Q: What does r2SCAN+rVV10 give for a parallel-stacked heterobilayer of HfSe<sub>2</sub> on GaSe sliding from the AbbA BcA to the AbbA CaB configuration (sites lettered from the bottom, anions in capitals, strained to a common lattice) (remark: not checked against measurements)?
A: The sliding barrier (out of AbbA BcA stacking) is 19.89 meV per unit cell, the sliding barrier per area (out of AbbA BcA stacking) is 1.633 meV/Å² and the sliding barrier (out of AbbA CaB stacking) is 7.76 meV per unit cell.

Q: What does r2SCAN+rVV10 give for a parallel two-layer stack of PtSe<sub>2</sub> on HfSe<sub>2</sub> during interlayer slip from the AbC AbC state to the AbC BcA state (sites lettered from the bottom, anions in capitals, strained to a common lattice) (remark: not checked against measurements)?
A: The sliding barrier (out of AbC AbC stacking) is 27.42 meV per unit cell, the sliding barrier per area (out of AbC AbC stacking) is 2.293 meV/Å², the sliding barrier (out of AbC BcA stacking) is 8.81 meV per unit cell and the peak interlayer shear stress (out of AbC AbC stacking) is 492 MPa.

Task: estimate the optB86b-vdW result for 2L BN (parallel stacking, Ab Bc → Ab Ca sliding) (under a vertical pressure of 4 GPa, sites lettered from the bottom, anions in capitals) (remark: not checked against measurements; sensitive to the choice of valence shells).
Answer: sliding barrier ΔE 9.24 meV per unit cell, barrier height per unit area along the sliding path 1.694 meV/Å² and maximum lateral force per unit area during interlayer sliding 581 MPa

Task: estimate the rev-vdW-DF2 result for an antiparallel bilayer of PtS2 sliding from AbC AcB to AbC BaC stacking (under a vertical pressure of 4 GPa, sites lettered from the bottom, anions in capitals) (remark: not checked against measurements; sensitive to the choice of valence shells).
Answer: sliding barrier ΔE 57.53 meV per unit cell, barrier height per unit area along the sliding path 5.282 meV/Å² and maximum lateral force per unit area during interlayer sliding 1286 MPa

Q: What does rev-vdW-DF2 give for antiparallel bilayer HfS<sub>2</sub> sliding from AbC AcB to AbC BaC stacking (under a vertical pressure of 8 GPa, sites lettered from the bottom, anions in capitals) (remark: not checked against measurements; sensitive to the choice of valence shells)?
A: The sliding barrier ΔE is 54.37 meV per unit cell, the barrier height per unit area along the sliding path is 4.798 meV/Å² and the maximum lateral force per unit area during interlayer sliding is 1150 MPa.

Task: estimate the rev-vdW-DF2 result for the AbBcA BaCcB → AbBcA CbAaC sliding pathway of bilayer α-In<sub>2</sub>Se<sub>3</sub> with its four-coordinate sides on the outside (under a vertical pressure of 1 GPa, sites lettered from the bottom, anions in capitals) (remark: not checked against measurements; a layer's own planes slip at some shifts, so it may keep its form only by symmetry; sensitive to the choice of valence shells; a change to the β form may be easier than sliding).
Answer: sliding barrier ΔE 36.22 meV per unit cell and barrier height per unit area along the sliding path 2.541 meV/Å²

Task: estimate the optB86b-vdW result for a parallel bilayer of H-MoTe2 sliding from AbA BcB to AbA CaC stacking (under a vertical pressure of 8 GPa, sites lettered from the bottom, anions in capitals) (remark: not checked against measurements; sensitive to the choice of valence shells).
Answer: sliding barrier ΔE 94.20 meV per unit cell, barrier height per unit area along the sliding path 8.787 meV/Å² and maximum lateral force per unit area during interlayer sliding 2158 MPa

Task: estimate the rev-vdW-DF2 result for antiparallel bilayer HfSe<sub>2</sub> sliding from AbC AcB to AbC BaC stacking (under a vertical pressure of 1 GPa, sites lettered from the bottom, anions in capitals) (remark: not checked against measurements; sensitive to the choice of valence shells).
Answer: sliding barrier ΔE 19.24 meV per unit cell, barrier height per unit area along the sliding path 1.593 meV/Å² and maximum lateral force per unit area during interlayer sliding 372 MPa

Task: estimate the r2SCAN+rVV10 result for a parallel bilayer of CdI2-type PbCl2 on InSe sliding from AbbA BcA to AbbA CaB stacking (sites lettered from the bottom, anions in capitals, strained to a common lattice) (remark: not checked against measurements).
Answer: sliding barrier (out of AbbA CaB stacking) 22.04 meV per unit cell, sliding barrier per area (out of AbbA CaB stacking) 1.536 meV/Å², sliding barrier (out of AbbA BcA stacking) 15.46 meV per unit cell and peak interlayer shear stress (out of AbbA CaB stacking) 325 MPa

Task: estimate the optB86b-vdW result for an antiparallel bilayer of SnS2 sliding from AbC AcB to AbC BaC stacking (under a vertical pressure of 8 GPa, sites lettered from the bottom, anions in capitals) (remark: not checked against measurements; sensitive to the choice of valence shells).
Answer: sliding barrier ΔE 91.52 meV per unit cell, barrier height per unit area along the sliding path 7.849 meV/Å² and maximum lateral force per unit area during interlayer sliding 1834 MPa

Task: estimate the rev-vdW-DF2 result for a bilayer of α-In2Se3-type In2S3 (fourfold side up) on α-In2Se3-type In2S3 (fourfold side down) sliding from AbBcA BcAaB to AbBcA CaBbC stacking (sites lettered from the bottom, anions in capitals) (remark: not checked against measurements; sensitive to the choice of valence shells; a change to the β form may be easier than sliding).
Answer: sliding barrier (out of AbBcA BcAaB stacking) 26.62 meV per unit cell, sliding barrier per area (out of AbBcA BcAaB stacking) 2.031 meV/Å² and sliding barrier (out of AbBcA CaBbC stacking) 17.93 meV per unit cell

Q: What does optB86b-vdW give for parallel bilayer MoS<sub>2</sub> on the sliding pathway with initial state AbA BcB and final state AbA CaC (under a vertical pressure of 0.5 GPa, sites lettered from the bottom, anions in capitals) (remark: not checked against measurements; sensitive to the choice of valence shells)?
A: The sliding barrier ΔE is 18.50 meV per unit cell, the barrier height per unit area along the sliding path is 2.138 meV/Å² and the maximum lateral force per unit area during interlayer sliding is 593 MPa.

Task: estimate the LDA result for a bilayer of α-In2Se3-type Ga2Se3 (fourfold side up) on α-In2Se3-type Ga2Se3 (fourfold side down) sliding from AbBcA BcAaB to AbBcA CaBbC stacking (sites lettered from the bottom, anions in capitals) (remark: not checked against measurements; a change to the β form may be easier than sliding).
Answer: sliding barrier (out of AbBcA BcAaB stacking) 29.29 meV per unit cell, sliding barrier per area (out of AbBcA BcAaB stacking) 2.424 meV/Å² and sliding barrier (out of AbBcA CaBbC stacking) 10.40 meV per unit cell

Task: estimate the r2SCAN+rVV10 result for an antiparallel bilayer of PtSe2 on ZrS2 sliding from AbC AcB to AbC BaC stacking (sites lettered from the bottom, anions in capitals, strained to a common lattice) (remark: not checked against measurements).
Answer: sliding barrier (out of AbC AcB stacking) 22.63 meV per unit cell, sliding barrier per area (out of AbC AcB stacking) 1.928 meV/Å², sliding barrier (out of AbC BaC stacking) 6.90 meV per unit cell and peak interlayer shear stress (out of AbC AcB stacking) 384 MPa

Q: What does r2SCAN+rVV10 give for a parallel bilayer of PtS2 on HfS2 sliding from AbC AbC to AbC BcA stacking (sites lettered from the bottom, anions in capitals, strained to a common lattice) (remark: not checked against measurements)?
A: The sliding barrier (out of AbC AbC stacking) is 27.24 meV per unit cell, the sliding barrier per area (out of AbC AbC stacking) is 2.463 meV/Å², the sliding barrier (out of AbC BcA stacking) is 8.16 meV per unit cell and the peak interlayer shear stress (out of AbC AbC stacking) is 544 MPa.

Q: What does r2SCAN+rVV10 give for an antiparallel bilayer of SnS2 on GaS sliding from AbbA BaC to AbbA CbA stacking (sites lettered from the bottom, anions in capitals, strained to a common lattice) (remark: not checked against measurements)?
A: The sliding barrier (out of AbbA BaC stacking) is 14.69 meV per unit cell, the sliding barrier per area (out of AbbA BaC stacking) is 1.300 meV/Å² and the sliding barrier (out of AbbA CbA stacking) is 13.56 meV per unit cell.

Q: What does rev-vdW-DF2 give for parallel-aligned 2L InSe under interlayer sliding from AbbA-BccB to AbbA-CaaC stacking (under a vertical pressure of 2 GPa, sites lettered from the bottom, anions in capitals) (remark: not checked against measurements; sensitive to the choice of valence shells)?
A: The sliding barrier ΔE is 43.86 meV per unit cell, the barrier height per unit area along the sliding path is 3.111 meV/Å² and the maximum lateral force per unit area during interlayer sliding is 671 MPa.

Task: estimate the rev-vdW-DF2 result for antiparallel bilayer SnSe<sub>2</sub> sliding from AbC AcB to AbC BaC stacking (under a vertical pressure of 4 GPa, sites lettered from the bottom, anions in capitals) (remark: not checked against measurements; sensitive to the choice of valence shells).
Answer: sliding barrier ΔE 70.28 meV per unit cell, barrier height per unit area along the sliding path 5.508 meV/Å² and maximum lateral force per unit area during interlayer sliding 1245 MPa

Task: estimate the r2SCAN+rVV10 result for a parallel bilayer of MoSe2 on WSe2 sliding from AbA BcB to AbA CaC stacking (sites lettered from the bottom, anions in capitals, strained to a common lattice) (remark: not checked against measurements).
Answer: sliding barrier (out of AbA BcB stacking) 15.25 meV per unit cell, sliding barrier per area (out of AbA BcB stacking) 1.614 meV/Å², barrier to in-plane interlayer translation out of AbA CaC stacking 14.20 meV per unit cell and peak interlayer shear stress (out of AbA BcB stacking) 426 MPa

Q: What does r2SCAN+rVV10 give for an antiparallel bilayer of H-WTe2 on H-MoTe2 sliding from AbA BaB to AbA CbC stacking (sites lettered from the bottom, anions in capitals, strained to a common lattice) (remark: not checked against measurements)?
A: The barrier to in-plane interlayer translation out of AbA BaB stacking is 40.84 meV per unit cell, the areal energy barrier for lateral sliding out of the AbA BaB stacking order is 3.766 meV/Å², the energy barrier E<sub>b</sub> for sliding away from the AbA CbC registry is 2.42 meV per unit cell and the interlayer τ<sub>max</sub> (sliding from AbA BaB) is 689 MPa.